First-principles data

Q: What does r2SCAN on r2SCAN+rVV10 geometries give for the reaction Si-O + H2O → Si-OH + H-O of one molecule with one Si-O bond in Si30B8O72 glass (a borosilicate with cation ratio B:Si = 4:15) (lowest value found among bonds of this type) (remark: the same calculation in r2SCAN+rVV10 missed its lab check on reaction energies; the glass is a bond-switching model)?
A: The energy of reaction from the separated gas molecule and glass, negative when energetically favored is -0.64 eV.

Task: estimate the HSE06-D3(BJ)//r2SCAN+rVV10 with a ωB97M-V cluster correction result for the etch step (*O)3Hf(OH) + HF(g) → (*O)3HfF + H2O(g) (HF replacing OH; Hf in place of the reacting Si atom) on (101) surface of α-cristobalite SiO2 with a single-silanol density of 4.9 nm⁻² (lateral cell size: 1.63 nm²) (remark: not checked against measurements).
Answer: ΣE(isolated products) − ΣE(isolated reactants) -0.49 eV, E(adsorbed products) − E(separated reactants) -1.17 eV and desorption energy E_des of the volatile product 0.68 eV

Q: What does optB88-vdW//rev-vdW-DF2 give for the reaction MoO(NH2)Cl* → MoO(NH2)* + Cl* on Mo/N-terminated β-Mo2N(001) (remark: this method puts whole depositions too far uphill)?
A: The reaction energy for separately adsorbed reactants and products is -0.25 eV.

Task: estimate the rev-vdW-DF2 result for CH3NH2* → CH2NH2* + H* on the Si-terminated TaSi2(10-12) surface (remark: not checked against measurements).
Answer: reaction energy for separately adsorbed reactants and products -0.29 eV

Task: estimate the r2SCAN+rVV10//rev-vdW-DF2 result for CHCCH* → CHC* + CH* on Cu(111) (remark: not checked against measurements).
Answer: reaction energy for separately adsorbed reactants and products 0.97 eV

Task: estimate the HSE06-D3(BJ)//r2SCAN+rVV10 result for the reaction SiHSiH3(g) + H* → SiH2(SiH3)* (insertion in a surface bond) at a surface Ge atom on hydrogen-passivated germanium (110) surface (1.36 nm² simulation cell) (remark: not checked against measurements; a structure isn't fully relaxed).
Answer: reaction energy ΔE, separated reactants → product -3.23 eV

Task: estimate the optB88-vdW//rev-vdW-DF2 result for CCHCHCCHCO* → CHCCHCHC* + CO* on Ir(111) (remark: not checked against measurements).
Answer: reaction energy for separately adsorbed reactants and products -1.05 eV

Task: estimate the r2SCAN+rVV10//rev-vdW-DF2 result for the reaction Mo((CH3)3CN)2(N(CH3)2)2* → Mo((CH3)3CN)2(N(CH3)2)* + N(CH3)2* on Mo(111) (remark: this method puts whole depositions too far uphill).
Answer: reaction energy for separately adsorbed reactants and products -1.79 eV

Q: What does RPBE//rev-vdW-DF2 give for the reaction CO2* → CO* + O* on Al/Ni-terminated NiAl(110) precovered with 4.3 CO per nm² (0.94 nm² cell) (remark: not checked against measurements)?
A: The reaction energy for separately adsorbed reactants and products is -0.99 eV.

Q: What does RPBE//rev-vdW-DF2 give for the reaction Ru(PF3)* → Ru* + PF3* on Ru(0001) precovered with 5.9 CO per nm² (periodic surface cell of 1.02 square nanometres) (remark: this method puts whole depositions too far uphill)?
A: The reaction energy for separately adsorbed reactants and products is -0.01 eV.

Q: What does RPBE//rev-vdW-DF2 give for ligand detachment on Al-terminated Al3Ta(110) (Al(CH3CH(CH2)CH3) → Al + CH3CH(CH2)CH3, all species adsorbed) (remark: this method puts whole depositions too far uphill)?
A: The reaction energy for separately adsorbed reactants and products is -0.05 eV.

Task: estimate the rev-vdW-DF2 result for the elementary step *OH → *H + *O on Ni(111) (remark: not checked against measurements).
Answer: reaction energy for separately adsorbed reactants and products -0.22 eV

Task: estimate the PBE0-D3(BJ) on r2SCAN+rVV10 geometries result for the reaction La-O + H2O → La-OH + H-O of one molecule with one La-O bond in amorphous La2Si2O7 (lowest found in a search over such bonds) (remark: the same calculation in r2SCAN+rVV10 missed its lab check on reaction energies; a learned potential made the glass; the search is unsure in glasses with a metal; the attacked bond doesn't fully break).
Answer: energy of reaction from the separated gas molecule and glass, negative when energetically favored -1.79 eV

Task: estimate the optB88-vdW//r2SCAN+rVV10 result for the reaction O-H* + HfCl4 → O-HfCl3* + HCl at a full inhibitor layer of butanal (bound by butanal + H* → C4H9O*; 3.0 per nm²), less one molecule per cell, on hydroxylated monoclinic ZrO2 (-111) surface with a bridging OH density of 4.5 nm⁻² (1.33 nm² periodic slab model) (remark: not checked against measurements).
Answer: ΔEr for non-interacting reactants going to non-interacting products -1.39 eV

Q: What does r2SCAN on r2SCAN+rVV10 geometries give for the reaction Si-O + HF → Si-F + H-O of one molecule with one Si-O bond in amorphous MgSiO3 (mean over 3 typical bonds) (remark: the same calculation in r2SCAN+rVV10 missed its lab check on reaction energies; a learned potential made the glass; the search is unsure in glasses with a metal; many such bonds gave no path; at some sites the attacked bond doesn't fully break; at some sites the search may have missed a lower form)?
A: The energy of reaction from the separated gas molecule and glass, negative when energetically favored is -0.21 eV.

Q: What does r2SCAN+rVV10//rev-vdW-DF2 give for the fragmentation SiHCH3(a) → CH3(a) + SiH(a) on (210)-oriented TiSi with silicon termination (axis convention b < c < a) (remark: not checked against measurements)?
A: The reaction energy for separately adsorbed reactants and products is 0.82 eV.

Q: What does rev-vdW-DF2//r2SCAN+rVV10 give for the reaction O-H* + Hf(OiPr)4 → O-Hf(OiPr)3* + iPrOH (Hf(OiPr)4 = tetraisopropoxohafnium) on native oxide of tungsten, modeled as amorphous WO3 with 4.1 OH per nm² (1.46 nm² periodic slab model) (remark: not checked against measurements; one patch of a glass that a learned potential made; other bonds change too)?
A: The ΔEr for forming the adsorbed products from the non-interacting reactants is -2.50 eV, the ΔEr for non-interacting reactants going to non-interacting products is -1.38 eV and the desorption energy E_des of the gas-phase product is 1.11 eV.

Task: estimate the r2SCAN+rVV10//rev-vdW-DF2 result for the reaction CH* → C* + H* on Ni-terminated δ-Ni2Si(100) (axes b < a < c) (remark: not checked against measurements).
Answer: reaction energy for separately adsorbed reactants and products 0.60 eV

Task: estimate the rev-vdW-DF2 result for bromine loss from adsorbed TiBr4 (TiBr4* → TiBr3* + Br*) on the Si/Ti-terminated C54-TiSi2(131) slab with bulk axes a < b < c (remark: this method puts whole depositions too far uphill).
Answer: reaction energy for separately adsorbed reactants and products -0.84 eV

Task: estimate the optB88-vdW//rev-vdW-DF2 result for the reaction Ti(C2H5)Cl3* → TiCl3* + C2H5* on Al-terminated Al3Ti(110) (remark: this method puts whole depositions too far uphill).
Answer: reaction energy for separately adsorbed reactants and products 0.32 eV

Q: What does RPBE//rev-vdW-DF2 give for CH3C* → CH2C* + H* on Al/Rh-terminated RhAl(110) (remark: not checked against measurements)?
A: The reaction energy for separately adsorbed reactants and products is 0.21 eV.

Task: estimate the rev-vdW-DF2 result for MoO2I2* → MoO2I* + I* on the Si-terminated tetragonal MoSi2(112) surface (remark: this method puts whole depositions too far uphill; the surface itself rearranges).
Answer: reaction energy for separately adsorbed reactants and products -1.03 eV

Task: estimate the optB88-vdW//rev-vdW-DF2 result for scission of surface-bound SiH2CH3 into surface-bound CH3 and SiH2 on the Co/Si termination of CoSi(100) (remark: not checked against measurements).
Answer: reaction energy for separately adsorbed reactants and products 0.29 eV

Q: What does HSE06-D3(BJ)//r2SCAN+rVV10 give for the reaction PH2C(CH3)3(g) → PH2* + C(CH3)3* (dissociative adsorption) at two bonded surface atoms (bare Si and bare Si) on otherwise H-covered Si(110) (1.25 nm² cell) (remark: not checked against measurements)?
A: The reaction energy ΔE, separated reactants → product is -2.24 eV.

Q: What does optB88-vdW//rev-vdW-DF2 give for the decomposition of adsorbed RhO(chd) to adsorbed RhO and adsorbed 1,3-cyclohexadiene on Rh(111) (chd: 1,3-cyclohexadiene) (remark: this method puts whole depositions too far uphill)?
A: The reaction energy for separately adsorbed reactants and products is 0.30 eV.

Task: estimate the r2SCAN+rVV10//rev-vdW-DF2 result for the surface reaction Ta(NH3)F5(a) → Ta(NH2)F5(a) + H(a) on the N termination of ε-TaN(10-11) (remark: this method puts whole depositions too far uphill; a bond is so stretched that an adsorbate may be little more than its pieces).
Answer: reaction energy for separately adsorbed reactants and products -0.67 eV

Task: estimate the RPBE//r2SCAN+rVV10 result for the etch step *WI3 + *I → WI4(g) (the W is an adatom, and takes I from the terrace) on W(110) with 3.5 I/nm² on the terrace (in-plane supercell area: 1.13 nm2) (remark: not checked against measurements; other bonds change too).
Answer: surface reaction energy before product desorption 0.21 eV

Q: What does RPBE//rev-vdW-DF2 give for CH3C(C)CH(a) → CH3CC(a) + CH(a) at the Si-terminated Mo3Si(110) surface (remark: not checked against measurements)?
A: The reaction energy for separately adsorbed reactants and products is 1.07 eV.

Q: What does r2SCAN+rVV10//rev-vdW-DF2 give for TiNBr* → TiBr* + N* on TiN(100) (N/Ti-terminated) (remark: this method puts whole depositions too far uphill)?
A: The reaction energy for separately adsorbed reactants and products is 3.13 eV.

Q: What does RPBE//r2SCAN+rVV10 give for the etch step *AlF2 + *F → AlF3(g) (the Al is an adatom, and takes F from the terrace) on Al(111) with 0.9 F per nm² on its terrace (1.10 nm² cell) (remark: not checked against measurements)?
A: The reaction energy to the separated products is 0.11 eV, the surface reaction energy before product desorption is -0.67 eV and the desorption energy of the product molecule is 0.78 eV.

Q: What does ωB97M-V//r2SCAN+rVV10 give for the reaction N-H* + HfCl4 → N-HfCl3* + HCl at a full inhibitor layer of butylamine (bound by BuNH2 → C4H11N*; 1.7 per nm²) on a-Si3N4 slab terminated by NH2 (4.3 nm⁻²) and NH (4.3 nm⁻²) (1.16 nm² periodic slab model) (remark: not checked against measurements; its edge-sharing tetrahedra may be unusually reactive; one patch of a glass that a learned potential made; the slab has a lower form)?
A: The ΔEr for non-interacting reactants going to non-interacting products is -1.51 eV.

Task: estimate the HSE06-D3(BJ)//r2SCAN+rVV10 result for the reaction SiF4(g) → SiF3* + F* (dissociative adsorption; SiF3 goes to the C atom and F to the Si atom) at an atom of a step's edge and a top atom bonded to it (bare Si and bare C) on stepped 4H-SiC(000-1) surface with bilayer steps, H-terminated except at the reaction site (2.62 nm² simulation cell) (remark: not checked against measurements).
Answer: reaction energy ΔE, separated reactants → product -3.61 eV